Simulation summary

PtRh9Ir2 in P4/mmm, neutral H at an interstitial site, 48 atoms per supercell, pure elements as reference by BLYP (remark: doubtful: it includes the strain energy of another functional's geometry) => formation energy 0.70 eV
TaZr2Ge2 in P4/mbm, neutral Ge-on-Zr antisite, 40 atoms per supercell, pure elements as reference by DFT-HSE06 (remark: doubtful: it includes the strain energy of another functional's geometry) => formation energy 4.20 eV
Zn2Pb3S5 in Cm, neutral Pb vacancy (site 3 of 3), 30 atoms per supercell, pure elements as reference by DFT-r2SCAN => formation energy 2.65 eV
Rh3Nb13 in Amm2, neutral Rh-on-Nb antisite (site 1 of 7), supercell size: 32 atoms, chemical potential limit: Nb-rich by MACE-MPA-0 (machine-learned potential) => formation energy 0.55 eV
InGa5P2As4 in Cm, neutral In-on-As antisite (site 1 of 4), 36-atom cell, from the pure elements by DFT-HSE06 (remark: doubtful: it includes the strain energy of another functional's geometry) => formation energy 3.00 eV
In4Y3 in R-3, neutral B at an interstitial site, supercell size: 28 atoms, chemical potential limit: Y-rich by MACE-MPA-0 (machine-learned potential) => formation energy 1.35 eV
Al6Ba5 in P-6m2, neutral interstitial Ba, supercell size: 33 atoms, chemical potential limit: Al-rich by rev-vdW-DF2 (remark: doubtful: it includes the strain energy of another functional's geometry) => formation energy 2.20 eV
SrSi2-type BaSi2, neutral Si vacancy, supercell size: 24 atoms, chemical potential limit: Si-rich by rev-vdW-DF2 (remark: doubtful: it includes the strain energy of another functional's geometry) => formation energy 0.98 eV
W3TaSe7Te in P3m1, neutral W vacancy (site 3 of 3), 48 atoms per supercell, pure elements as reference by PET-MAD-S 1.6 (machine-learned potential) (remark: doubtful: it includes the strain energy of another functional's geometry) => formation energy 4.01 eV
ScGe2TaO8 in I-4, neutral O vacancy (site 2 of 2), 24 atoms per supercell, pure elements as reference by DFT-HSE06 => formation energy 3.87 eV
AlCuRh2 in P4/mmm, neutral Cu-on-Rh antisite, 32 atoms per supercell, pure elements as reference by DFT-r2SCAN => formation energy 0.46 eV
CoCN2 in P6_3/mmc, neutral C-on-N antisite, 32 atoms per supercell, pure elements as reference by SevenNet-l3i5 (machine-learned potential) => formation energy 1.44 eV
AlMn2Si in P4/mmm, neutral Al vacancy, 32 atoms per supercell, pure elements as reference by PET-OMat-S (machine-learned potential) => formation energy 2.17 eV
Zn8RuMg3 in P3m1, neutral Mg vacancy (next to 4 Mg and 12 Zn), 36 atoms per supercell, pure elements as reference by DFT-PBEsol => formation energy 1.42 eV
Sc2Pd8Te in P4/mmm, neutral H interstitial, 33-atom cell, from the pure elements by DFT-HSE06 (remark: doubtful: it includes the strain energy of another functional's geometry) => formation energy 0.19 eV
YC2 in C2/m, neutral C vacancy (next to 2 C), 24-atom cell, Y-rich by r2SCAN+rVV10 => formation energy 0.85 eV
Al2Ga3N2P3 in I-4m2, neutral Ga-on-Al antisite, 50 atoms per supercell, pure elements as reference by DFT-r2SCAN => formation energy 1.04 eV
Ti5P3 in P63/mcm, neutral Ti-on-P antisite, 32-atom cell, P-rich by DFT-r2SCAN => formation energy 5.71 eV
TiTa2Sr3O9 in P-3m1, neutral O vacancy (next to 1 Ta and 1 Ti), 30 atoms per supercell, pure elements as reference by DFT-HSE06 (remark: doubtful: it includes the strain energy of another functional's geometry) => formation energy 6.63 eV
WCa2SrN4 in Pmn2_1, neutral W vacancy, 32 atoms per supercell, pure elements as reference by DFT-r2SCAN => formation energy 8.64 eV
AlB2P2As in Cmc21, neutral As vacancy, 72-atom cell, from the pure elements by r2SCAN+D3(BJ) (remark: doubtful: it includes the strain energy of another functional's geometry) => formation energy 3.50 eV
AlIrRuMo5 in Pmm2, neutral Mo-on-Ru antisite, 32 atoms per supercell, pure elements as reference by MACE-MPA-0 (machine-learned potential) => formation energy -0.13 eV
Zn2CdSTe2 in I-4m2, neutral Te vacancy, 30 atoms per supercell, pure elements as reference by DFT-PBEsol => formation energy 1.97 eV
BiCu6O8 in Fm-3m, neutral C at an interstitial site, 30 atoms per supercell, pure elements as reference by AM05 (remark: doubtful: it includes the strain energy of another functional's geometry) => formation energy 1.26 eV
Hg7Se3Te4 in Cm, neutral Hg vacancy (site 1 of 7), 42-atom cell, from the pure elements by N12 (remark: doubtful: it includes the strain energy of another functional's geometry) => formation energy 1.63 eV
SnCoAc2O6 in C2/m, neutral O vacancy (5-fold site), 30 atoms per supercell, pure elements as reference by DFT-PBEsol (remark: not the ground state) => formation energy 4.08 eV
Ag4LaMg2Ca in R-3m, neutral Mg-on-La antisite, 32 atoms per supercell, pure elements as reference by DFT (LDA) (remark: doubtful: it includes the strain energy of another functional's geometry) => formation energy 0.92 eV
SnGeIn4Se8 in R3m, neutral Ge-on-Se antisite (next to 3 In and 1 Sn), 28 atoms per supercell, pure elements as reference by DFT-PBEsol => formation energy 1.10 eV
LuFe4Al8 in I4/mmm, neutral C interstitial, 26-atom cell, from the pure elements by vdW-DF2 (remark: doubtful: it includes the strain energy of another functional's geometry) => formation energy 2.01 eV
Ge5Si2 in Imm2, neutral Ge vacancy (site 6 of 6), supercell size: 28 atoms, chemical potential limit: Ge-rich by DFT-r2SCAN => formation energy 2.97 eV
CuRu2Nb in P4/mmm, neutral Ru vacancy, 32 atoms per supercell, pure elements as reference by AM05 (remark: doubtful: it includes the strain energy of another functional's geometry) => formation energy 1.63 eV
WV3Ta2 in R-3m, neutral Ta-on-vanadium antisite, 24 atoms per supercell, pure elements as reference by PET-MAD-S 1.6 (machine-learned potential) => formation energy 0.48 eV